Calculations on the (010) surface of K2Li2HfSe4 (C2/m) (6.0 Å film) with GGA-PBEsol yield a surface formation energy of 0.58 J/m2.
With BEEF-vdW, we obtain for a (11-20) film of HfAgZn (about 9 Å thick, with In for the outermost Ag) a work function Φ of 4.48 eV.
With GGA-PBEsol, we obtain for the point defect P_C (site 2 of 6) in trigonal Nb7HfC6Si2 (P3m1) (with 4.17% phosphorus) an average DOS within approximately ±0.4 eV of the Fermi level of 0.401 states/eV per atom.
Calculations on the neutral point defect Va_Pd in tetragonal Ga2PdPtCa (I-4m2) (25-atom host supercell) with HSE yield an average DOS within approximately ±0.4 eV of the Fermi level of 0.366 states/eV per atom.